## Br<sub>5</sub>CsMgRb<sub>2</sub> (Immm)
r²SCAN+SOC results
E<sub>f</sub>: -2.02 eV/atom

## Mg5In (Amm2)
PBEsol results
E<sub>f</sub>: -0.05 eV/atom

## Al<sub>4</sub>TaTi (Cmcm)
SCAN+rVV10 results
remark: doubtful: it includes the strain energy of another functional's geometry
E<sub>f</sub>: -0.37 eV/atom

## Ni<sub>3</sub>Si<sub>8</sub>Ti (R-3m)
vdW-DF2 results
E<sub>f</sub>: -0.03 eV/atom

## Se<sub>10</sub>Sn<sub>4</sub>Ti (P-3m1)
r²SCAN+rVV10 results
remark: doubtful: it includes the strain energy of another functional's geometry
E<sub>f</sub>: -0.61 eV/atom

## S<sub>2</sub>SeTe<sub>3</sub>Ti<sub>3</sub> (R3)
PET-OMat-S (machine-learned potential) results
remark: doubtful: it includes the strain energy of another functional's geometry
E<sub>f</sub>: -0.98 eV/atom

## NbO<sub>5</sub>V (Pnma)
HSE06 results
E<sub>f</sub>: -2.62 eV/atom

## AgSn4 (P4/nbm)
PET-MAD-S 1.6 (machine-learned potential) results
E<sub>f</sub>: 0.15 eV/atom

## BaPdSSe (P2<sub>1</sub>/m)
AM05 results
E<sub>f</sub>: -1.17 eV/atom

## ordered Rb<sub>0.5</sub>K<sub>2.5</sub>P (P3m1)
OFR2 results
remark: doubtful: it includes the strain energy of another functional's geometry
E<sub>f</sub>: -0.27 eV/atom

## MgHfSb (P4/nmm)
LDA results
E<sub>f</sub>: -0.48 eV/atom

## FSeY (P4/nmm)
r2SCAN results
E<sub>f</sub>: -3.20 eV/atom

## Mo<sub>4</sub>S<sub>8</sub>SrW<sub>2</sub> (P-1)
PBEsol results
E<sub>f</sub>: -0.93 eV/atom

## Ba<sub>2</sub>S<sub>4</sub>Si (P2<sub>1</sub>/m)
PBEsol results
E<sub>f</sub>: -1.69 eV/atom

## Ga<sub>5</sub>N<sub>3</sub>Se<sub>3</sub> (Pmm2)
MS2 results
remark: doubtful: it includes the strain energy of another functional's geometry
E<sub>f</sub>: -0.33 eV/atom

## Mg<sub>5</sub>S<sub>3</sub>SeTe (Cm)
PET-OMAD-S (machine-learned potential) results
E<sub>f</sub>: -1.26 eV/atom